Calculated properties

[rev-vdW-DF2] α-cristobalite SiO2(101) surface with 4.9 single silanol groups per nm², band of the Si-O stretch of OH bonded to Hf and Si (one mode per cell) at the reacting site after the step O-Hf(NEtMe)(OH)2* + H2O → O-Hf(OH)3* + HNEtMe (earlier: Hf(NEtMe)4 binds at O-H and loses NEtMe as HNEtMe, then H2O replaces the grafted group's NEtMe with OH, releasing HNEtMe (twice)), 1.6 nm² supercell (remark: such values missed their lab check in r2SCAN+rVV10; the product may have lower forms): harmonic wavenumber = 819 cm-1
[PBEsol] adsorbate-free Ru(0001), band of the symmetric Ru-C stretch of CH3 bonded to three Ru (one mode per cell) at the reacting site before the step Me* → CH2* + H* (earlier: Me is adsorbed alone), 1.0 nm² supercell (remark: such values missed their lab check in r2SCAN+rVV10): harmonic wavenumber = 418 cm-1
[r2SCAN] HfO2 (space group Pca21), H_i–Ta_Hf complex, charge -1, C1 symmetry, local vibrational mode: the 3rd highest of 3: harmonic wavenumber = 1014 cm-1
[r²SCAN+rVV10] β-Si3N4(0001) with NH2 and NH coverages of 6.0 and 6.0 nm⁻², band of the N-H stretch of NH bonded to Hf and Si (one mode per cell) at the reacting site after the step N-H* + N-Hf(NH2)3* → (N)2Hf(NH2)2* + NH3 (earlier: HfCl4 binds at N-H and loses Cl as HCl, then NH3 replaces the grafted group's Cl with NH2, releasing HCl (three times)), 1.5 nm² supercell (remark: such values missed their lab check in r2SCAN+rVV10; the product may have lower forms): harmonic wavenumber = 3449 cm-1, anharmonic wavenumber (Morse estimate) = 3290 cm-1, harmonic wavenumber with D in place of H = 2518 cm-1
[PBEsol] Si(001)-2×1 with adsorbed H on all spectator sites, band of the antisymmetric Si-C stretch of C bonded to four Si (mixed with the rock of SiH2 bonded to C and Cl; the higher in wavenumber of 2 such; one mode per cell) at the reacting site after the step SiH2Cl2(g) → SiH2Cl* + Cl* (at the two atoms of one dimer (bare Si and bare C)), 2.4 nm² supercell (remark: the product may have lower forms): harmonic wavenumber = 615 cm-1